Simulation summary

RPBE ΔSCF on r²SCAN+rVV10 geometries run on bare cubic TaN(100), distorted, C atom (bonded to 3 H and Pt; C-Pt 2.03 Å) of intact adsorbed Pt(MeCp)Me3, coverage 0.65 per nm² (remark: its lab check passed, but had no case like this; the thin slab distorts; the surface is metastable, as it has a lower form; partly dissociated, with a bond stretched by over 18%; the slab is probably too thin, so it may be 0.4 eV off) finished: C 1s core-level binding energy (CLBE, Fermi-level reference, aligned to one measured peak) = 284.61 eV
DFT-HSE06 run on monoclinic zirconium dioxide (space group No. 14), La atom occupying a Zr lattice site neighboring an O monovacancy, charge -2, spin 1/2, on the O site with 3 Zr at a mean 2.09 Å, about C1 symmetry, nucleus: Zr with 6 O at 2.16 to 2.46 Å, with the most spin (remark: hardly checked against measurements for such a metal; the orbital term is left out, and may be large; the isotropic part lacks core polarization) finished: ⁹¹Zr dipolar hyperfine term T (A∥ = a_iso + 2T) = 12.9 MHz
r²SCAN on HSE06 geometries run on 4H-SiC (space group P63mc), vanadium (V, which isn't a vacancy) on Si's site next to a vacancy of C, 4H polytype, charge 0, spin 1/2, on the hexagonal site of C and the hexagonal site of Si, about Cs symmetry, nucleus: Si with 3 C at 1.86 to 1.90 Å, 2.79 Å from the atom with the most spin, mean of 2 alike finished: net unpaired spin inside the atomic Voronoi polyhedron = 0.018 electrons
DFT-r2SCAN run on m-hafnia, C atom occupying an O lattice site neighboring an O monovacancy, on the O site with 4 Hf neighbours at a mean 2.20 Å and the O site with 3 Hf neighbours at a mean 2.08 Å, net spin 0 μB at charge +2 and 1 μB at charge +1, in a metastable form at charge +2 (remark: one charge is never the lowest (negative U)) finished: generalised configuration coordinate offset ΔQ between the +2 and +1 charge states = 5.59 amu^½ Å, largest shift in atomic position between the relaxed +2 and +1 charge states = 0.60 Å
DFT-PBEsol run on Cu in place of an interfacial Al atom in the RuAl(110)/Ti(0001) coincidence cell, one solute atom per 1.26 nm², matched at 10:18 surface cells, rotated by 5.3°, Ti strained by -2.2% and -4.2% (remark: the same calculation in r2SCAN missed its lab check; an idealized interface, with no sites tried inside the Ti; a lower structure may exist; a lower, rearranged form isn't counted; the conductor would break within itself first) finished: change in Griffith work of interfacial separation per solute atom (Rice-Wang, negative if embrittling), solute on the RuAl fracture surface = 0.42 eV
HSE06 ΔSCF on r²SCAN geometries run on amorphous multicomponent oxide with In, Ga and Zn cations in a mole ratio of 2:1:2, O atom (neighbours Zn at 1.96 Å (which has 4 O), Ga at 2.04 Å (5 O), In at 2.11 Å (6 O), Zn at 2.24 Å (5 O); 3.94 Å from the defect) at an O vacancy holding two H (charge 0; as two H on metals; the missing O was bonded to 2 In and 1 Zn; nearest metals Zn at 2.0 Å, In at 2.1 Å, Zn at 2.9 Å, In at 3.1 Å and Zn at 3.4 Å) (remark: not checked against measurements; a learned potential made the glass; includes a lasting rearrangement of the glass) finished: oxygen 1s core-level binding energy minus its mean value in the film without defects = -0.41 eV
DFT-HSE06 run on wurtzite gallium nitride, Fe atom occupying a Ga lattice site neighboring Li in an interstitial position, charge +1, spin 5/2, about Cs symmetry, nucleus: N with 3 Ga at 1.94 to 1.95 Å and 1 Fe at 1.97 Å, 1.97 Å from the atom with the most spin finished: ¹⁴N A-tensor eigenvalue of smallest magnitude = 4.16 MHz, ¹⁴N principal hyperfine coupling constant (middle by magnitude) = 4.16 MHz, largest-magnitude principal component of the nitrogen-14 hyperfine interaction = 7.04 MHz, core spin-polarisation contribution to the ¹⁴N Fermi contact term = -1.53 MHz
CCSD(T)//ωB97X-D3(BJ) run on gas-phase negative ion formation via e⁻ + PtCl2(CO)2 → PtCl(CO)2 + Cl⁻ (remark: not checked against measurements) finished: thermochemical threshold at 0 K = -0.17 eV